Simulation summary

We ran r²SCAN on YZrCoNiAl (Pmm2) (1/1 SL) and found that its mean distance from Ni to its 10 nearest neighbours is 2.744 Å.